When Na3Eu3Bi2Sb in P-62m, #189 is calculated with r2SCAN+rVV10, the sizes of spin moments (with spin-orbit coupling, Eu) is 6.94 μB. When Y4NiRu2 in R-3m, #166 is calculated with DFT-r2SCAN (remark: metallic, and in good metals electrons carry most of the heat), the bulk over shear modulus is 2.87, the longitudinal sound speed is 4.40 km/s, the transverse sound speed is 2.15 km/s, the mean sound speed is 2.41 km/s, the Debye temperature is 256 K and the minimum lattice thermal conductivity is 0.62 W/(m K). We ran DFT-HSE06 on C9H13N3O5 in P21, #4 and found that its calculated band gap is 5.7 eV. When Ta3Nb2In in C2/m is calculated with DFT-r2SCAN, the absorption of a small sphere in water (400 to 700 nm) is 14 μm²/μm³ and the absorption of a small sphere in water (700 to 1350 nm) is 4.1 μm²/μm³.